{"formula": "amorphous InGaZnO4", "case": "O atom (bonded to 2 In, 1 Ga and 1 Zn; 3.16 Å from the defect) at an O vacancy (charge 0; the missing O was bonded to 3 In and 1 Ga; nearest metals In at 1.9 Å, In at 2.0 Å, In at 2.5 Å, Ga at 2.5 Å and Ga at 2.9 Å)", "xc": "LAK on r2SCAN geometries", "remark": "such values missed their lab check; a learned potential made the glass", "quadrupole coupling C_Q of ¹⁷O [MHz]": 2.70}